DFT results

Formula, Case, Functional, Remark, "Eth (thermochemical, 0 K) [eV]"
gas-phase dissociative electron attachment e⁻ + GeMe4 → GeMe3⁻ + CH3, -, CCSD(T)//ωB97X-D3(BJ), not checked against measurements, 2.22
gas-phase ion-pair formation e⁻ + Nb(NtBu)F → NbF⁻ + NtBu⁺ (rearranged) + e⁻, -, B2GP-PLYP-D3(BJ)//ωB97X-D3(BJ), not checked against measurements; a ground state's spin is unsure, 10.88
the gas-phase ion-pair formation e⁻ + ZrCl2(OMe)2 → ZrCl2(OMe)⁺ + OCH3⁻ + e⁻, -, B2GP-PLYP-D3(BJ)//ωB97X-D3(BJ), not checked against measurements, 10.63
the gas-phase dissociative ionization e⁻ + ZrCl3(OiPr) → ZrCl3 + OiPr⁺ (rearranged) + 2 e⁻, -, ωB97M-V//ωB97X-D3(BJ), not checked against measurements, 10.62
the gas-phase dissociative electron attachment e⁻ + BHCl → BCl + H⁻, -, B2GP-PLYP-D3(BJ)//ωB97X-D3(BJ), not checked against measurements, 2.26
gas-phase ion-pair formation e⁻ + ZnMe2(NHMe2) → ZnMe(NHMe2)⁺ + CH3⁻ + e⁻, -, r2SCAN-D4//ωB97X-D3(BJ), not checked against measurements, 7.90
gas-phase reaction e + SbCl → Cl⁺ + Sb + 2e, -, ωB97M-V//ωB97X-D3(BJ), not checked against measurements, 16.14
the gas-phase dissociative ionization e⁻ + AlCl3(PMe3) → AlCl3 + PMe3⁺ + 2 e⁻, -, ωB97M-V//ωB97X-D3(BJ), not checked against measurements, 9.32
gas-phase dissociative electron attachment e⁻ + RhCp(CO)(NCMe) → Rh(CO)(NCMe)⁻ + Cp, NCMe: acetonitrile, r2SCAN-D4//ωB97X-D3(BJ), not checked against measurements, 2.12
gas-phase dissociative electron attachment e⁻ + Si(OH)3(OMe) → Si(OH)3 + OCH3⁻, -, PBE0-D3(BJ)//ωB97X-D3(BJ), not checked against measurements, 3.62
gas-phase dissociative ionization e⁻ + SiEt(OMe)3 → Si(OMe)3 + C2H5⁺ + 2 e⁻, -, r2SCAN-D4//ωB97X-D3(BJ), not checked against measurements, 11.87
the gas-phase dissociative ionization e⁻ + SeCl4 → SeCl3⁺ + Cl + 2 e⁻, -, ωB97M-V//ωB97X-D3(BJ), not checked against measurements, 9.87
the gas-phase dissociative electron attachment e⁻ + GeMe → Ge + CH3⁻, -, ωB97M-V//ωB97X-D3(BJ), not checked against measurements; an atom's spin-orbit lowering may be too small, 2.56
the gas-phase dissociative ionization e⁻ + ZrCpH → ZrH⁺ + Cp + 2 e⁻, -, CCSD(T)//ωB97X-D3(BJ), not checked against measurements, 11.51
the gas-phase dissociative electron attachment e⁻ + GeMeI3 → GeMeI2⁻ + I, -, CCSD(T)//ωB97X-D3(BJ), not checked against measurements, -0.52
gas-phase ion-pair formation e⁻ + GeH2MeCl → GeH2Me⁺ + Cl⁻ + e⁻, -, PBE0-D3(BJ)//ωB97X-D3(BJ), not checked against measurements, 8.01
the gas-phase dissociative electron attachment e⁻ + SeEt2 → SeEt + C2H5⁻, -, B2GP-PLYP-D3(BJ)//ωB97X-D3(BJ), not checked against measurements, 2.86
reaction LaCl3(PH3)(g) + e⁻ → LaCl3(g) + PH3⁺(g) + 2e⁻, -, CCSD(T)//ωB97X-D3(BJ), not checked against measurements, 10.47
gas-phase electron-impact dissociative ionization e + SiOCl(OH) → SiO(OH)⁺ + Cl + 2e, -, PBE0-D3(BJ)//ωB97X-D3(BJ), not checked against measurements, 13.69
gas-phase dissociative electron attachment e⁻ + TaMe5 → TaMe4⁻ + CH3, -, r2SCAN-D4//ωB97X-D3(BJ), not checked against measurements, 2.11
gas-phase dissociative electron attachment e⁻ + Mo(O)EtCl → Mo(O)Et⁻ + Cl, -, ωB97M-V//ωB97X-D3(BJ), not checked against measurements; a ground state's spin is unsure, 3.67
gas-phase dissociative ionization e⁻ + AlMe(tBu) → AlMe⁺ + tBu + 2 e⁻, -, B2GP-PLYP-D3(BJ)//ωB97X-D3(BJ), not checked against measurements, 9.01
the gas-phase dissociative electron attachment e⁻ + CF3CH2 → CF3CH + H⁻, "parent molecule: 2,2,2-trifluoroethyl radical", CCSD(T)//ωB97X-D3(BJ), not checked against measurements, 4.06
gas-phase electron-impact dissociative ionization e + PtOF2 → PtOF⁺ + F + 2e, -, ωB97M-V//ωB97X-D3(BJ), not checked against measurements, 13.53
gas-phase electron-impact dissociative ionization e + AlF2Cl → AlFCl⁺ + F + 2e, -, PBE0-D3(BJ)//ωB97X-D3(BJ), not checked against measurements, 14.67
the gas-phase dissociative ionization e⁻ + Ge(NHMe)(NEtMe) → Ge(NEtMe) + NHMe⁺ (rearranged) + 2 e⁻, -, B2GP-PLYP-D3(BJ)//ωB97X-D3(BJ), not checked against measurements, 9.25
the gas-phase dissociative ionization e⁻ + MoOFCl → MoOCl + F⁺ + 2 e⁻, -, PBE0-D3(BJ)//ωB97X-D3(BJ), not checked against measurements, 22.94
gas-phase dissociative electron attachment e⁻ + Ni(NMe2) → Ni⁻ + NMe2, -, CCSD(T)//ωB97X-D3(BJ), not checked against measurements; spin-contaminated, 1.26
the gas-phase dissociative ionization e⁻ + MoO2(NMe2) → MoO(NMe2) + O⁺ + 2 e⁻, -, B2GP-PLYP-D3(BJ)//ωB97X-D3(BJ), not checked against measurements, 20.53
electron-impact ion-pair formation from gas-phase SiH3(NSi2H6) yielding SiH3⁻ and rearranged NSi2H6⁺, -, r2SCAN-D4//ωB97X-D3(BJ), not checked against measurements, 9.04
gas-phase dissociative electron attachment e⁻ + SiHMe2Cl → SiMe2Cl + H⁻, -, r2SCAN-D4//ωB97X-D3(BJ), not checked against measurements, 3.09
gas-phase ion-pair formation e⁻ + SH(NEt2) → SH⁻ + NEt2⁺ (rearranged) + e⁻, -, r2SCAN-D4//ωB97X-D3(BJ), not checked against measurements, 5.29